Relaxed structures from a DFT study of Zn on Al's site at the Al core of the 30° Shockley partial in AlP (F-43m)

They can include metastable forms and reference structures, such as a clean host or a free molecule. Learned potentials proposed many of the starting structures, and made any amorphous part.

The defect in the dipole's cell (Al287P288Zn, charge -1), relaxed in r2SCAN:
576
Lattice="20.7067 -18.9869 0.9243 19.6401 18.9869 -0.847 0 0 15.4947" pbc="T T T"
P 12.066 9.086 -0.369
Al 27.742 9.867 -0.305
P 16.6 5.922 -0.201
P 23.322 5.912 -0.172
Al 18.843 6.705 -0.169
Al 25.553 6.696 -0.226
P 18.815 9.074 -0.183
P 25.519 9.067 -0.229
Al 14.321 9.87 -0.247
Al 21.053 9.859 -0.178
P 14.347 12.236 -0.226
Al 23.284 13.017 -0.173
Al 23.393 3.541 -0.117
P 21.055 12.23 -0.144
Al 16.591 13.033 -0.149
P 16.668 15.403 -0.06
P 23.309 15.389 -0.099
Al 14.694 0.404 0.037
Al 21.284 0.384 0.025
Al 18.908 16.204 -0.039
P 12.532 -0.444 0.126
Al 25.95 -2.762 0.211
P 30.566 -3.468 0.348
Al 12.556 -2.82 0.272
Al 10.359 -6.081 0.449
Al 30.549 -5.856 0.444
P 10.396 -3.754 0.453
P 8.101 -6.762 0.571
Al 5.881 -2.794 0.683
Al 32.853 -2.731 0.771
P 5.933 -0.41 0.817
Al 3.773 0.428 0.923
P 39.811 -0.406 1.028
Al 37.584 0.39 1.085
P 33.011 -0.367 1.179
P 4.088 2.784 1.161
Al 6.362 3.555 1.224
P 6.421 5.927 1.324
Al 33.316 3.614 1.418
P 33.35 5.98 1.458
Al 8.682 6.693 1.497
Al 10.945 9.908 1.548
P 9.254 -0.593 1.614
P 11.03 2.716 1.607
P 31.088 2.919 1.571
P 13.215 5.919 1.645
Al 28.885 6.757 1.6
P 28.868 9.119 1.617
Al 13.27 3.55 1.719
P 26.674 5.924 1.705
Al 15.465 6.706 1.724
P 15.45 9.075 1.701
Al 24.404 9.854 1.716
P 24.397 12.224 1.747
P 29.007 -0.42 1.848
P 17.797 2.758 1.822
P 24.512 2.755 1.825
Al 20.035 3.545 1.834
Al 26.737 3.547 1.758
P 19.967 5.914 1.774
Al 22.203 6.699 1.764
P 22.171 9.07 1.755
Al 17.694 9.865 1.753
P 17.71 12.236 1.788
Al 19.948 13.028 1.805
Al 24.652 0.385 1.933
P 20.006 15.4 1.89
Al 22.238 16.204 1.866
P 15.721 -0.399 2.027
P 22.424 -0.407 1.965
Al 11.359 0.387 1.981
Al 17.944 0.394 1.979
P 18.094 -16.218 2.13
Al 20.323 -15.419 2.091
P 20.326 -3.56 2.102
Al 15.851 -2.769 2.132
Al 22.564 -2.774 2.104
P 20.392 -13.045 2.167
Al 22.631 -12.255 2.174
Al 15.938 -12.24 2.225
P 22.656 -9.881 2.201
Al 18.173 -9.087 2.205
Al 24.902 -9.093 2.242
P 18.151 -6.715 2.188
P 24.894 -6.721 2.213
Al 20.387 -5.93 2.17
P 13.633 -3.572 2.231
P 27.097 -3.557 2.187
Al 29.346 -2.736 2.215
Al 31.072 0.637 2.167
P 15.942 -9.869 2.25
Al 13.675 -5.945 2.27
Al 27.143 -5.925 2.277
Al 9.225 -2.898 2.304
P 29.41 -9.907 2.378
Al 11.468 -9.112 2.378
P 11.454 -6.747 2.41
P 31.67 -6.693 2.418
Al 6.982 -5.981 2.518
Al 33.934 -5.931 2.622
P 6.999 -3.614 2.569
Al 7.243 0.397 2.625
P 33.983 -3.561 2.716
Al 36.251 -2.785 2.805
P 2.75 -0.406 2.871
Al 0.534 0.402 2.926
P 36.468 -0.415 3.006
Al 34.242 0.358 3.101
P 7.544 2.719 3.145
P 34.392 2.756 3.321
Al 32.238 6.743 3.414
Al 9.825 3.466 3.479
Al 30.035 3.673 3.542
P 9.819 5.859 3.462
P 29.992 6.027 3.531
P 12.067 9.082 3.508
Al 12.065 6.698 3.561
Al 25.556 6.708 3.645
P 25.526 9.08 3.644
Al 14.319 9.872 3.626
Al 27.751 9.882 3.566
P 14.339 12.246 3.65
P 14.406 2.753 3.695
P 27.855 2.756 3.687
Al 16.658 3.542 3.743
P 16.596 5.91 3.674
P 23.326 5.917 3.7
Al 18.84 6.701 3.706
P 18.818 9.071 3.691
Al 21.056 9.862 3.696
P 21.068 12.235 3.73
Al 16.587 13.03 3.727
Al 23.301 13.028 3.7
Al 27.971 0.366 3.82
P 21.164 2.755 3.779
Al 23.392 3.545 3.754
P 16.645 15.402 3.82
P 23.361 15.406 3.773
Al 18.889 16.202 3.837
P 19.086 -0.405 3.909
P 25.742 -0.407 3.901
Al 14.539 0.394 3.931
Al 21.305 0.387 3.891
P 21.434 -16.211 4.022
Al 23.678 -15.413 4.03
Al 19.203 -2.772 4.03
P 12.278 -0.409 4.047
Al 16.973 -15.428 4.079
P 17.039 -13.047 4.148
P 23.752 -13.041 4.114
Al 19.271 -12.255 4.111
P 19.289 -9.879 4.139
Al 21.528 -9.091 4.134
P 21.513 -6.719 4.114
Al 17.033 -5.934 4.127
Al 23.757 -5.934 4.137
P 16.978 -3.564 4.064
P 23.7 -3.564 4.062
Al 25.945 -2.768 4.094
Al 26.002 -12.253 4.176
P 26.036 -9.877 4.191
Al 14.826 -9.094 4.199
P 14.806 -6.726 4.19
P 28.301 -6.697 4.239
P 30.574 -3.459 4.225
Al 12.491 -2.775 4.152
P 12.601 -9.885 4.285
Al 28.289 -9.082 4.292
Al 10.306 -5.92 4.331
Al 30.551 -5.856 4.325
P 10.257 -3.511 4.342
P 8.094 -6.736 4.445
Al 5.958 -2.791 4.552
P 6.228 -0.414 4.643
Al 32.871 -2.751 4.655
Al 3.959 0.395 4.769
Al 31.129 0.64 4.763
P 39.749 -0.408 4.912
Al 37.528 0.392 4.982
P 4.121 2.765 5.026
P 33.197 -0.427 5.076
Al 6.382 3.544 5.081
P 6.429 5.919 5.186
Al 33.339 3.615 5.284
P 33.359 5.98 5.334
Al 8.686 6.692 5.364
Al 10.944 9.907 5.422
P 10.984 2.685 5.507
P 31.129 2.9 5.458
P 13.203 5.9 5.523
Al 28.88 6.763 5.481
P 28.866 9.123 5.491
Al 13.246 3.524 5.603
Al 26.728 3.55 5.612
P 19.968 5.913 5.648
P 26.669 5.927 5.575
Al 15.457 6.696 5.596
Al 22.204 6.698 5.637
P 15.447 9.066 5.569
P 22.17 9.068 5.629
Al 24.402 9.85 5.591
Al 17.692 9.861 5.625
P 24.392 12.219 5.627
P 17.803 2.758 5.694
P 24.504 2.756 5.695
Al 20.039 3.545 5.707
P 17.712 12.232 5.657
Al 19.949 13.027 5.673
Al 22.243 16.208 5.723
P 15.738 -0.406 5.838
P 22.403 -0.41 5.848
P 29.184 -0.358 5.754
Al 17.957 0.393 5.822
Al 24.623 0.385 5.819
P 20.011 15.4 5.75
P 18.078 -16.217 6.004
Al 20.311 -15.418 5.966
P 20.387 -13.043 6.041
Al 22.626 -12.248 6.049
Al 20.385 -5.932 6.046
P 20.322 -3.562 5.981
Al 15.852 -2.774 5.988
Al 22.558 -2.776 5.98
Al 15.943 -12.238 6.101
P 15.943 -9.867 6.13
P 22.656 -9.875 6.074
Al 18.174 -9.086 6.081
Al 24.903 -9.086 6.118
P 18.15 -6.715 6.067
P 24.901 -6.712 6.087
Al 13.679 -5.951 6.126
P 13.635 -3.58 6.062
P 27.121 -3.536 6.058
Al 29.375 -2.701 6.106
Al 11.235 0.376 6.066
P 29.411 -9.908 6.25
Al 11.468 -9.115 6.22
P 11.456 -6.753 6.215
Al 27.152 -5.911 6.155
P 31.667 -6.694 6.296
Al 6.976 -5.991 6.405
Al 9.196 -2.893 6.407
Al 33.929 -5.931 6.511
P 6.976 -3.629 6.484
P 33.969 -3.562 6.607
Al 36.235 -2.78 6.695
P 2.773 -0.399 6.673
Al 7.118 0.419 6.715
Al 0.55 0.401 6.755
P 36.427 -0.407 6.919
P 7.505 2.754 7.042
P 9.206 -0.583 7.085
Al 34.201 0.407 7.052
P 34.396 2.784 7.207
P 9.811 5.871 7.338
Al 32.233 6.753 7.286
Al 9.801 3.485 7.367
Al 30.013 3.629 7.397
P 29.998 5.996 7.395
Al 12.061 6.701 7.435
P 12.066 9.083 7.382
Al 27.742 9.868 7.442
P 16.6 5.922 7.548
Al 25.553 6.696 7.522
P 25.519 9.068 7.519
Al 14.321 9.866 7.496
P 14.348 12.232 7.519
Al 27.995 0.409 7.645
P 14.43 2.758 7.565
P 27.826 2.777 7.552
Al 23.393 3.541 7.631
Al 16.669 3.557 7.613
P 23.322 5.912 7.576
Al 18.843 6.705 7.579
P 18.815 9.074 7.566
Al 21.052 9.859 7.57
P 21.055 12.23 7.605
Al 16.591 13.032 7.596
Al 23.284 13.017 7.575
P 23.309 15.389 7.65
P 25.768 -0.399 7.747
P 21.161 2.752 7.656
P 16.666 15.401 7.686
Al 18.907 16.203 7.705
P 19.053 -0.402 7.79
Al 14.694 0.404 7.784
Al 21.283 0.383 7.773
P 21.439 -16.212 7.886
Al 23.685 -15.416 7.89
P 16.96 -3.558 7.94
P 23.702 -3.561 7.93
Al 19.191 -2.77 7.905
P 12.532 -0.444 7.874
Al 16.979 -15.423 7.963
P 17.042 -13.044 8.025
P 23.754 -13.044 7.979
Al 19.272 -12.253 7.988
Al 26.006 -12.264 8.043
P 19.292 -9.879 8.013
Al 21.53 -9.09 8.009
P 21.516 -6.719 7.987
Al 17.022 -5.93 8.002
Al 23.758 -5.931 8.009
Al 12.556 -2.82 8.02
Al 25.947 -2.762 7.96
P 26.036 -9.886 8.063
Al 14.815 -9.088 8.074
P 14.79 -6.716 8.067
P 28.297 -6.703 8.114
P 30.562 -3.469 8.108
P 12.582 -9.862 8.159
Al 28.287 -9.087 8.166
Al 10.359 -6.081 8.197
Al 30.548 -5.859 8.207
P 10.396 -3.754 8.201
P 8.101 -6.762 8.319
Al 5.881 -2.794 8.431
Al 32.849 -2.735 8.562
P 5.933 -0.41 8.564
Al 3.773 0.427 8.671
P 39.808 -0.407 8.775
Al 37.579 0.386 8.847
P 33.011 -0.372 8.939
P 4.088 2.783 8.909
Al 6.362 3.554 8.972
P 6.42 5.925 9.072
Al 33.314 3.609 9.168
P 33.35 5.977 9.203
Al 8.681 6.692 9.245
P 31.088 2.911 9.32
Al 28.886 6.756 9.346
Al 10.943 9.912 9.297
P 9.254 -0.593 9.361
P 11.03 2.716 9.354
P 13.215 5.92 9.394
P 15.448 9.079 9.449
P 28.869 9.119 9.363
Al 26.738 3.547 9.507
Al 13.27 3.55 9.467
P 19.966 5.914 9.523
P 26.674 5.924 9.452
Al 15.464 6.71 9.472
Al 22.202 6.699 9.512
P 22.171 9.07 9.503
Al 17.691 9.868 9.501
Al 24.403 9.854 9.464
P 17.707 12.238 9.536
P 24.397 12.224 9.495
P 29.008 -0.432 9.597
P 17.797 2.759 9.571
P 24.513 2.754 9.572
Al 20.035 3.545 9.582
Al 19.944 13.029 9.552
P 20.001 15.401 9.637
Al 22.234 16.204 9.613
P 22.425 -0.408 9.713
Al 11.359 0.387 9.728
Al 17.945 0.394 9.727
Al 24.654 0.383 9.683
Al 20.321 -15.421 9.839
P 20.326 -3.561 9.848
P 15.721 -0.399 9.775
P 18.092 -16.22 9.878
P 20.391 -13.046 9.915
Al 22.63 -12.257 9.922
P 22.654 -9.883 9.948
P 18.151 -6.716 9.935
Al 20.387 -5.931 9.917
P 27.083 -3.56 9.927
Al 15.852 -2.769 9.88
Al 22.564 -2.775 9.851
Al 31.068 0.631 9.933
Al 15.936 -12.241 9.974
P 15.941 -9.87 9.997
Al 18.173 -9.087 9.952
Al 24.899 -9.096 9.99
P 24.889 -6.725 9.96
Al 13.675 -5.945 10.017
Al 27.137 -5.927 10.029
P 13.634 -3.572 9.979
Al 29.337 -2.755 9.995
P 29.41 -9.909 10.126
Al 11.468 -9.112 10.126
Al 9.225 -2.898 10.052
P 11.454 -6.747 10.157
P 31.671 -6.694 10.17
Al 6.981 -5.981 10.266
P 6.999 -3.614 10.318
Al 33.935 -5.911 10.365
Al 7.242 0.397 10.373
P 33.98 -3.572 10.456
Al 36.218 -2.796 10.548
P 2.748 -0.406 10.618
Al 0.531 0.399 10.674
P 36.458 -0.421 10.755
Al 34.229 0.355 10.889
P 7.544 2.719 10.893
P 34.395 2.761 11.066
Al 9.825 3.467 11.227
P 9.82 5.859 11.209
Al 32.239 6.742 11.161
Al 30.035 3.671 11.29
P 29.993 6.027 11.276
Al 12.064 6.701 11.309
P 12.066 9.084 11.256
Al 27.752 9.882 11.313
P 14.406 2.754 11.443
P 27.855 2.755 11.433
P 16.595 5.913 11.422
P 23.327 5.916 11.447
Al 25.557 6.708 11.393
P 18.816 9.073 11.438
P 25.526 9.08 11.391
Al 14.316 9.884 11.374
Al 21.054 9.863 11.444
P 14.332 12.253 11.399
Al 23.299 13.028 11.448
P 21.164 2.755 11.526
Al 16.657 3.544 11.49
Al 23.393 3.544 11.501
Al 18.839 6.703 11.453
P 21.066 12.237 11.477
Al 16.577 13.038 11.474
P 23.358 15.407 11.52
P 25.747 -0.408 11.648
Al 21.307 0.387 11.638
Al 27.981 0.364 11.569
P 16.635 15.406 11.566
Al 18.877 16.201 11.583
P 19.087 -0.405 11.656
Al 14.539 0.394 11.679
P 21.432 -16.212 11.77
Al 16.971 -15.426 11.827
Al 23.676 -15.415 11.777
P 16.979 -3.564 11.811
P 23.697 -3.565 11.809
Al 19.205 -2.773 11.778
Al 25.943 -2.771 11.841
P 12.278 -0.408 11.794
P 17.04 -13.045 11.896
P 23.75 -13.044 11.862
Al 19.271 -12.254 11.859
Al 25.999 -12.256 11.924
P 19.289 -9.879 11.886
P 26.032 -9.882 11.938
Al 14.826 -9.094 11.946
Al 21.527 -9.091 11.882
P 14.806 -6.726 11.937
P 21.511 -6.719 11.862
Al 17.033 -5.934 11.874
Al 23.755 -5.934 11.884
Al 12.492 -2.775 11.899
P 12.601 -9.885 12.032
Al 28.284 -9.085 12.039
P 28.294 -6.707 11.985
P 30.559 -3.465 11.952
Al 10.306 -5.92 12.078
Al 30.537 -5.83 12.064
P 10.258 -3.511 12.09
P 8.094 -6.737 12.192
Al 5.956 -2.791 12.299
Zn 32.86 -2.761 12.398
P 6.227 -0.415 12.39
Al 3.958 0.395 12.516
Al 31.155 0.637 12.531
P 39.746 -0.408 12.659
Al 37.522 0.386 12.728
P 33.196 -0.428 12.839
P 4.12 2.765 12.773
Al 6.381 3.544 12.829
P 6.43 5.919 12.933
Al 33.338 3.613 13.03
P 33.359 5.981 13.081
Al 8.686 6.694 13.111
P 31.126 2.907 13.205
Al 28.881 6.763 13.227
P 28.867 9.123 13.238
Al 10.944 9.92 13.166
P 10.984 2.686 13.254
P 13.203 5.901 13.271
P 26.67 5.926 13.322
Al 15.456 6.701 13.344
P 15.445 9.071 13.318
Al 24.402 9.85 13.338
P 17.803 2.759 13.441
P 24.505 2.755 13.442
Al 13.246 3.526 13.351
Al 26.729 3.55 13.357
P 19.968 5.914 13.395
Al 22.204 6.698 13.384
P 22.17 9.068 13.376
Al 17.689 9.864 13.372
P 17.708 12.235 13.404
P 24.392 12.219 13.373
Al 19.946 13.029 13.421
P 29.189 -0.358 13.501
Al 20.039 3.545 13.453
P 20.006 15.402 13.497
Al 22.239 16.209 13.47
P 15.739 -0.406 13.585
P 22.404 -0.41 13.596
Al 17.957 0.393 13.569
Al 24.625 0.383 13.564
Al 20.308 -15.419 13.713
P 20.323 -3.562 13.729
Al 15.853 -2.774 13.736
Al 22.56 -2.776 13.728
P 18.077 -16.219 13.751
P 20.387 -13.044 13.788
Al 15.942 -12.236 13.848
Al 22.625 -12.248 13.796
P 22.656 -9.875 13.822
Al 18.174 -9.085 13.829
P 18.15 -6.714 13.815
P 24.899 -6.714 13.834
Al 20.386 -5.931 13.794
P 13.636 -3.58 13.81
P 27.115 -3.536 13.808
Al 29.379 -2.71 13.814
Al 11.235 0.376 13.814
P 15.943 -9.866 13.877
Al 24.902 -9.087 13.864
Al 13.679 -5.951 13.873
Al 27.15 -5.909 13.896
P 29.413 -9.907 13.996
Al 11.468 -9.116 13.967
P 11.457 -6.753 13.962
P 31.669 -6.684 14.033
Al 6.976 -5.992 14.152
P 6.976 -3.629 14.231
Al 9.196 -2.893 14.154
Al 33.928 -5.897 14.261
P 33.978 -3.553 14.359
Al 36.214 -2.785 14.446
P 2.773 -0.399 14.421
Al 0.55 0.401 14.5
Al 7.117 0.419 14.462
P 36.425 -0.407 14.669
P 9.206 -0.583 14.832
Al 34.197 0.422 14.767
P 7.505 2.755 14.789
P 34.399 2.796 14.958
Al 32.234 6.753 15.032
Al 9.801 3.485 15.115
Al 30.012 3.634 15.139
P 9.812 5.873 15.085
P 29.997 6 15.144
Al 12.061 6.704 15.181
P 14.43 2.758 15.312
P 27.826 2.778 15.299
Al 27.994 0.408 15.379
P 21.162 2.753 15.403
Al 16.669 3.557 15.359
P 19.053 -0.402 15.537
P 25.768 -0.398 15.496
P 21.438 -16.212 15.633
Al 23.684 -15.415 15.637
Al 16.981 -15.418 15.708
P 23.755 -13.043 15.726
Al 19.274 -12.251 15.734
P 21.517 -6.718 15.736
Al 17.022 -5.929 15.749
P 16.96 -3.557 15.687
P 23.705 -3.56 15.682
Al 19.191 -2.77 15.653
P 17.044 -13.04 15.772
Al 26.006 -12.263 15.79
P 19.294 -9.877 15.761
P 26.037 -9.885 15.81
Al 14.816 -9.088 15.821
Al 21.531 -9.089 15.757
P 14.79 -6.716 15.814
Al 23.76 -5.93 15.756
P 12.582 -9.861 15.906
Al 28.288 -9.085 15.909
P 28.298 -6.701 15.858
